According to LAK on r²SCAN geometries, an O atom (of a hydroxyl; neighbours Zn at 1.99 Å (which has 4 O), Zn at 2.05 Å (4 O), In at 2.50 Å (4 O); H at 0.974 Å; 0.97 Å from the defect) at interstitial H (charge -1; as a hydroxyl; nearest metals Zn at 2.5 Å, Zn at 2.5 Å, In at 2.6 Å, Ga at 2.7 Å and Ga at 2.9 Å) in amorphous InGaZnO4 of low density (5.53 g/cm³) (remark: such values missed their lab check; a learned potential made the glass; metals trap two of the electrons, and in HSE06 such forms are almost never as stable as charge +1) has a NQCC C_Q for ¹⁷O of -5.64 MHz and an electric-field-gradient (EFG) asymmetry η of 0.30.